compound & symmetry & method & total releasable H$_2$ content by weight [%] \\
\hline
ScIrH$_6$ & R-3m, rhombohedral & r2SCAN meta-GGA & 2.49 \\
BeH(BH4) & I212121 & r2SCAN meta-GGA & 20.27 \\